## ReMoS4 (Cm, No. 8)
optB88-vdW results
density of states within about 0.2 eV of the Fermi energy: 0.515 states/eV per atom

## Al2Co4NbTi (P4/mmm, No. 123)
DFT (PBEsol) results
remark: doubtful: it includes the strain energy of another functional's geometry
formation enthalpy: -0.53 eV atom⁻¹